DFT results

Compound & Case & Theory & Lowest Wiberg bond order from Sc to F & Highest Wiberg bond order from Sc to F & Lowest Wiberg bond order from Sc to water & Highest Wiberg bond order from Sc to water \\
\hline
aqueous [ScF2(H2O)4]⁺ & octahedral, singlet & ωB97M-V/SMD//B3LYP-D4 with no outer waters & 0.67 & 0.68 & 0.28 & 0.34 \\